Within r2SCAN, Ca3P4 (space group Fdd2) (at 300 K) is found to have a median mean free path (MFP) of heat-conducting phonons of 30 nm, a κ-weighted median phonon speed of 3.4 km s⁻¹ and a median τ of heat-carrying phonons of 8.3 ps.